compound	case	method	remark	¹⁷⁷Hf principal hyperfine coupling constant (smallest in magnitude) [MHz]	intermediate-magnitude principal value of the ¹⁷⁷Hf hyperfine tensor [MHz]	principal component of A(¹⁷⁷Hf) with the largest absolute value [MHz]
monoclinic hafnium dioxide	Ca substituting for Hf neighboring C substituting for O (CaHf–CO), charge 0, spin 1, on the O site with 3 Hf at a mean 2.08 Å, about C1 symmetry, nucleus: Hf with 6 O at 2.02 to 2.28 Å and 1 C at 2.51 Å, 2.51 Å from the atom with the most spin	DFT-HSE06	the isotropic part lacks core polarization	40.8	41.0	54.6